Computed values

Hf₈NbC₆ (C2/m)
functional: HSE06 hybrid DFT
theoretical band gap: 0.00 eV

ZrSn₃S₅Te₃ (P3m1), point defect Br_S (site 1 of 5), site fraction 1/15
functional: HSE06+D3(BJ)
substitution energy: -0.16 eV

(0 1 0) BaVSn₂F₈ surface (P1̄), slab thickness = 16.5 Å
functional: HSE06 hybrid DFT
ionization potential: 4.22 eV

(1 0 0) Nb₈Ni surface (I4/mmm), slab thickness = 14.3 Å
functional: HSE06 hybrid DFT
density of states within about 0.2 eV of the Fermi level: 0.815 states/eV per atom

TaBSe (R3̄m), neutral point defect Taᵢ, 24-atom host supercell
functional: HSE06+D3(BJ)
density of states within about 0.4 eV of the Fermi level: 0.358 states/eV per atom

ordered Cd₀.₂₅Hg₀.₂₅Zn₀.₅Se (Pm)
functional: DFT (PBEsol)
density: 6.210 g/cm³
mean distance to the nearest neighbour: 2.496 Å
lattice constant a: 6.858 Å
lattice constant b: 4.139 Å
lattice constant c: 7.157 Å
β of the conventional cell: 90.01 °

(0 1 0) B₄PAs₂Sb surface (Cm), slab thickness = 8.5 Å
functional: HSE06 hybrid DFT
theoretical band gap: 1.21 eV

ordered Ga₀.₁₂₅Al₀.₈₇₅As (Amm2)
functional: DFT (PBEsol)
theoretical widest gap near the Fermi level: 1.339 eV
theoretical gap between filled and empty levels: 1.339 eV

GaAl3P2Sb2 (Cm), Se substituting for P (next to 2 Al and 2 Ga), 1 in 12
functional: HSE06 hybrid DFT
theoretical widest gap near the Fermi level: 1.093 eV
theoretical gap between filled and empty levels: 0.000 eV

Ca₂Rh₆B (Fm3̄m)
functional: r2SCAN meta-GGA
volume: 15.0 Å³ per atom

L12 TiPt₃ (Pm3̄m), point defect Zr_Ti, 25% Zr substitution
functional: HISS
density of states within about 0.4 eV of the Fermi level: 0.235 states/eV per atom

(1 0 0) CaAgAsO₄ surface (I4̄), slab thickness = 11.1 Å
functional: HSE06 hybrid DFT
theoretical band gap: 3.39 eV

Ba3BiO (Pm-3m), Ge substituting for Bi, 1 in 8
functional: PET-OMAD-S (machine-learned potential)
substitution energy: 1.07 eV

RuIr₆Ga (P4/mmm), neutral point defect Bᵢ, 32-atom supercell, referenced to the pure elements
functional: DFT (PBEsol)
defect formation energy: 0.41 eV

Ti2Ag (I4/mmm), Si substituting for Ag, 1 in 9
functional: vdW-DF3-opt2
remark: doubtful: it includes the strain energy of another functional's geometry
substitution energy: -0.47 eV

(0 0 1) Ta₆W₅Ru surface (Immm), slab thickness = 20.3 Å
functional: DFT (PBEsol)
surface energy: 3.30 J/m²

AsSeCl (C2/m), 2D form, 1 ML
functional: HSE06+D3
electron affinity: 4.65 eV

CaLaIr (Pnma), neutral Ir vacancy, 24-atom cell, from the pure elements
functional: r2SCAN meta-GGA
defect formation energy: 1.94 eV

PbMn2Br6, Cl substituting for Br (next to 3 Mn) in a sheet, 1 in 18
functional: DFT (PBEsol)
electron affinity: 4.29 eV

GaAl2P3 (Cc)
functional: GFN1-xTB (tight binding)
volume: 21.8 Å³ per atom

(0 1 0) WMo₂Ge₆ surface (Immm), slab thickness = 12.3 Å
functional: optB88-vdW
density of states within about 0.2 eV of the Fermi level: 0.660 states/eV per atom

(1 0 0) BaVNiAs₂ surface (I4̄m2), slab thickness = 7.9 Å
functional: DFT (PBEsol)
mean distance to the nearest neighbour: 2.527 Å
distance between the film's outermost nuclei: 6.386 Å
shortest distance between two atoms: 2.293 Å

C15 NbCo₂ (Fd3̄m), point defect Si_Co, site fraction 1/16
functional: r²SCAN+rVV10
density of states within about 0.4 eV of the Fermi level: 1.317 states/eV per atom

YSc₄N₅ (I4/m)
functional: PET-MAD-S 1.6+D3(BJ) (machine-learned potential)
bulk modulus: 186 GPa

MgZn₂O₃ (C222₁)
functional: DFT (PBEsol)
volume: 11.8 Å³ per atom

Cu₅AgSn₂Sb₂ (Pm)
functional: DFT (PBEsol)
longitudinal speed of sound in a polycrystal: 3.690 km/s
transverse speed of sound in a polycrystal: 1.313 km/s
elastic Debye temperature: 171.7 K

WMoSSe3 (Pmc21), sheet, 1 layer
functional: rVV10
theoretical band gap: 1.51 eV

MnFe2Ni (P3m1), (11-20) surface, 4.9 Å film
functional: r2SCAN meta-GGA
density of states within about 0.2 eV of the Fermi level: 0.699 states/eV per atom
spin polarisation near the Fermi level: -50.51 %
largest spin moment on one atom: 4.208 μB

ScCo₄Al₈ (Immm), point defect Pb_Al (next to 5 Al, 4 Co and 1 Sc), site fraction 1/16
functional: SOGGA
density of states within about 0.4 eV of the Fermi level: 0.704 states/eV per atom

HfZrNb2Si2 (I4mm), (100) surface, 7.6 Å film
functional: r²SCAN+SOC
remark: doubtful: it includes the strain energy of another functional's geometry
surface energy: 2.52 J/m²

CsBiSTe (R3m), neutral point defect V_Cs, 28-atom supercell, referenced to the pure elements
functional: PET-MAD-S 1.6+D3(BJ) (machine-learned potential)
defect formation energy: 2.45 eV

TaAs₂ (tantalum diarsenide) (I4/mmm), (1 0 1) surface plane, slab thickness = 9.5 Å
functional: HSE06 hybrid DFT
theoretical band gap: 0.00 eV